Task: estimate the DFT-r2SCAN result for an O atom (of a hydroxyl; neighbours Zn at 2.07 Å (which has 4 O), In at 2.22 Å (6 O), In at 2.29 Å (6 O); H at 0.975 Å; 0.97 Å from the defect) at interstitial H (charge -1; as a hydroxyl; nearest metals Zn at 2.3 Å, Zn at 2.5 Å, In at 2.6 Å, In at 2.6 Å and Ga at 3.0 Å) in InGaZnO4 (amorphous, quench rate = 3 K/ps) (remark: such values missed their lab check; a learned potential made the glass; it may ionize in a larger cell; metals trap two of the electrons, and in HSE06 such forms are almost never as stable as charge +1).
Answer: ¹⁷O C_Q -5.55 MHz and electric field gradient asymmetry parameter 0.35